Simulation summary

formula; symmetry; method; calculated bandgap energy [eV]; experiment
HfZrO₄; Pmmn, orthorhombic; PBE0@PBE; 6.95; -
Zn2TeSe; C2; DFT-PBEsol; 0.91; ZnSe0.5Te0.5 (alloy, F-43m): band gap 2.3 eV